crystal & symmetry & system & theory & remark & result \\
\hline
Al1 In1 P1 Sb1 & R3m & - & DFT-PBEsol & - & density of states within about 0.2 eV of the Fermi level 0.077 states/eV per atom \\
Al3 Ga1 S2 Te4 & P1 & - & hybrid DFT (HSE06) & - & computed band gap 2.76 eV \\
Li3RhO4 & Cmmm & -2% biaxial strain in the (010) plane & revPBE0 & - & volume 8.8 Å³/atom \\
V4 W1 Zr1 & F$\bar{4}$3m & - & SevenNet-l3i5 (machine-learned potential) & without LO-TO splitting & highest zone-center phonon 278 cm-1 \\
Lu1 Sb1 Sr1 & I4/mmm & - & DFT-PBEsol & - & formation energy -0.81 eV/atom \\
Se4 Sn1 Y2 & C2/m & - & r2SCAN+D3(BJ)-ATM & doubtful: it includes the strain energy of another functional's geometry & formation energy -1.65 eV/atom \\
Ag1 Cl7 Cs2 & I4/mmm & - & r2SCAN+D4 & doubtful & static dielectric constant 11.1 \\
Ag2 Rb2 Se4 Ti1 & C222 & - & DFT-PBEsol & - & transverse speed of sound in a polycrystal 1.625 km/s; elastic Debye temperature 178.0 K \\
H2 Se1 Zr1 & R3m & in the unit cell of ZrSH$_{2}$ & hybrid DFT (HSE06) & - & mean distance to the nearest neighbour 2.140 Å; mean distance from the Se site to its 14 nearest neighbours 2.775 Å \\
NbTaMo4 & P3m1 & - & PET-MAD-S 1.6 (machine-learned potential) & without LO-TO splitting & highest zone-center phonon 207 cm-1 \\
Al1 Fe1 Mn2 & P4/mmm & - & HISS & doubtful: it relaxed to a cell whose proportions differ from the given one's by over 8% & volume 15.5 Å³/atom \\
Cu1 Ga1 La2 & Pmm2 & - & PET-OMat-S (machine-learned potential) & without LO-TO splitting & highest zone-center phonon 158 cm-1 \\
Ga2 Mn1 O2 S2 & C2 & - & r2SCAN+SOC & not the ground state & largest spin moment on one atom 4.467 μB; largest orbital moment on one atom, in size 0.000 μB \\
Ag1 P2 Se2 Tl3 & P$\bar{4}$m2 & - & DFT-PBEsol & doubtful: two programs disagree under PBEsol & lattice thermal conductivity along the c axis at 300 K 2.046 W/(m K) \\
Pb2 S1 Sn1 Te2 & P3m1 & (0001)-plane biaxial strain: +0.8% & DFT (r2SCAN) & - & computed band gap 0.69 eV \\
ZnGeS2 & R3m & on the lattice of ZnGeSe2 & PBEsol0 & - & computed smallest direct gap 2.717 eV \\